Simulation summary

With RPBE//r²SCAN+rVV10, we obtain for the reaction SiH3CH3(g) → SiH2CH3* + H* (dissociative adsorption) at two top atoms that surface each other across a trough (bare Si and bare Si) on otherwise H-covered Si(110) (1.25 nm² cell) (remark: not checked against measurements) a reactant adsorption energy (negative if bound) of 0.22 eV and an energy of the product relative to the separated reactants of -1.79 eV.
With r²SCAN+rVV10, we obtain for the etch step (*O)3Si(NH2) + HF(g) → (*O)2SiF(NH2) + *OH (HF breaking the Si-O back bond) on low-cristobalite SiO2(101) carrying 4.9 single silanol (≡Si–OH) sites per nm² (1.63 nm² slab model) (remark: not checked against measurements) an E_ads of the reactant (negative if bound) of -0.87 eV, an E(product) − E(separated reactants) of 0.16 eV and a ΔE_rxn (separated reactants → product, best site found) of -0.45 eV.
Calculations on the reaction N-SiH2(NEt2)* + H → N-SiH2(NEtCHMe)* + H2 (hydrogen abstraction by a radical; following N-H* + SiH2(NEt2)2 → N-SiH2(NEt2)* + HNEt2; the grafted Si is bonded to one NH of the surface) on β-Si3N4(0001) with 6.0 NH2 and 6.0 NH per nm² (1.50 nm² cell) with HSE06-D3(BJ)//r²SCAN+rVV10 (remark: not checked against measurements) yield a reactant adsorption energy (negative if bound) of 0.06 eV, a reaction energy from separated reactants to separated products of -0.49 eV, an E(adsorbed products) − E(separated reactants), before desorption of -0.55 eV and a desorption energy of the volatile product of 0.06 eV.
Calculations on the ligand transfer F* + Zn(C2H5)2 → C2H5* + ZnF(C2H5), which hands C2H5 to a top Hf atom (originally bonded to 5 F and 1 O) on non-crystalline HfO2 with 6.7 F atoms per square nanometre (A = 1.19 nm² per surface cell) with HSE06-D3(BJ)//r²SCAN+rVV10 (remark: not checked against measurements; one patch of a glass that a learned potential made; the surface is metastable, as it has a lower form) yield a reactant adsorption energy before reaction (negative means binding) of -1.27 eV, a reaction energy from the separated reactants to the separated products of 0.98 eV, an energy of the adsorbed products relative to the separated reactants, before desorption of -0.21 eV and an energy to desorb the gaseous product of 1.20 eV.
Calculations on the reaction SiH3CH3(g) → SiH2CH3* + H* (dissociative adsorption) at the two atoms of one dimer (bare Ge and bare Ge) on clean Ge(001)-2×1, strained by −3.0% in its plane (2.41 nm² cell) with RPBE//r²SCAN+rVV10 (remark: not checked against measurements) yield a reactant adsorption energy (negative if bound) of 0.20 eV and an energy of the product relative to the separated reactants of -0.73 eV.
With ωB97M-V//r²SCAN+rVV10, we obtain for the reaction Si-H* + HfCl4 → Si-HfCl3* + HCl (ligand exchange on a hydrogen-ended surface) on Si0.5Ge0.5 (100) (2x1, H termination, 1 H/dimer atom) (lateral cell area of 1.22 nm²) (remark: not checked against measurements; one random arrangement of the alloy) a reactant adsorption energy (negative if bound) of -0.57 eV, a reaction energy from separated reactants to separated products of 1.38 eV, an E(adsorbed products) − E(separated reactants), before desorption of 0.98 eV and a desorption energy of the volatile product of 0.40 eV.
With RPBE//r²SCAN+rVV10, we obtain for the ligand transfer O* + Hhfac → O-H* + hfac*, which hands hfac to a top Al atom (originally bonded to 3 O) on bare amorphous Al2O3 surface (A = 1.11 nm² per surface cell) (remark: not checked against measurements; one patch of a glass that a learned potential made) a reactant adsorption energy before reaction (negative means binding) of 0.00 eV, an E(product) − E(separated reactants) of -1.76 eV and a reaction energy (from the separated reactants to the product, in the surface's lowest form found) of -1.82 eV.
Calculations on the reaction Si3H8(g) + H* → SiH3* + Si2H6(g) (exchange with a surface group; the molecule's Si atom gives one of its own H atoms to the leaving group, and takes the surface's) at a surface Si atom on H/Si(001)-(2×1) with one subsurface C atom under the active site (lateral cell area of 2.36 nm²) with r²SCAN+rVV10 (remark: not checked against measurements) yield a reactant adsorption energy (negative if bound) of -0.42 eV, a reaction energy from separated reactants to separated products of -0.18 eV, an E(adsorbed products) − E(separated reactants), before desorption of -0.38 eV and a desorption energy of the volatile product of 0.20 eV.